Crystal & Symmetry & System & Method & Remark & Result \\
\hline
NbSnPb & Cc & - & PET-MAD-S 1.6 (machine-learned potential) & - & vt (polycrystal) 2.144 km s⁻¹; Debye temperature from elastic wave velocities 248.5 K \\
In2GaAs2Sb & I-4m2, #119 & Cd incorporated on the In sublattice, site fraction 1/10 & HSE & - & computed energy gap between occupied and unoccupied states 0.000 eV \\
VW3 & Immm, #71 & - & GGA-PBEsol & doubtful: the average over energy may be far from the value at the Fermi level itself, and can even change the other way & mean density of states in a window of roughly ±0.4 eV centred on EF 0.455 states/eV per atom \\
CaMgCu & P21/c, #14 & Li incorporated on the Mg sublattice, site fraction 1/8 & optB88-vdW & doubtful: it includes the strain energy of another functional's geometry & substitution energy 0.17 eV \\